{"formula": "ordered TiCl1.5Br1.5", "case": "two-dimensional crystal, ε_biax = +2% in plane", "xc": "PW91", "net magnetic moment [μB per atom]": 0.25}
{"formula": "LuMn5", "sg": "P6/mmm", "case": "keeping the LuNi5 lattice", "xc": "DFT-PBE", "remark": "doubtful", "spin polarisation near the Fermi level [%]": 48.56}